Experiment gives unstrained Ga2S3 (γ, F-43m) a static permittivity of 7.5 (298 K, infrared reflectivity).
Q: What does DFT-r2SCAN give for hexagonal gallium(III) sulfide (+2% biaxial (0001) strain at constant perpendicular cell length)?
A: The εs is 9.3.

Q: What does DFT-PBEsol give for AgAlSnS4 in I-4 (-0.8% biaxial strain in the (001) plane)?
A: The εs is 9.6.

Q: What does r²SCAN+D4 give for Ga₂AgCuBr₈ in C2, No. 5?
A: The εs is 5.3.

Task: estimate the DFT (LDA) result for LaPtBiO6 in P312.
Answer: εs 15.2

Q: What does DFT-PBEsol give for BaSr2CaS4 in Cmmm?
A: The εs is 12.4.

Measurements on unstrained TiO2 (rutile, P42/mnm) find a static permittivity of 173 (single crystal, along the principal crystal axis).
Task: estimate the DFT-PBEsol result for titanium dioxide(B) ([001]–[010] shear strain: +2.25%).
Answer: εs 31.8

Task: estimate the DFT-r2SCAN result for Cu2B2S3Se in C2 (+2% biaxial strain in the (001) plane, other dimensions held).
Answer: εs 9.6

Task: estimate the DFT-PBEsol result for ordered Al₀.₂₅Ga₀.₇₅N in I4̄2m, No. 121.
Answer: εs 9.9